Computed values

With PBEsol ΔSCF on r²SCAN+rVV10 geometries, we obtain for a surface W atom (bonded to 2 O and 10 W, and to O of the adsorbate; 1.1 Å below the adsorbate-free surface's top heavy atom) beside the adsorbed product of the step MeOH → OMe* + H* (MeOH dissociates at a bond to H) on W(110) surface with a 1/2 ML (2×1) oxygen overlayer in threefold sites (areal coverage of 0.88 per square nanometer) (remark: its lab check passed, but had no case like this; the product may have lower forms) a W 4f7/2 BE (vs. EF, one-point calibration to experiment) of 31.89 eV and a ΔEB(W 4f7/2) relative to the substrate line of 0.50 eV.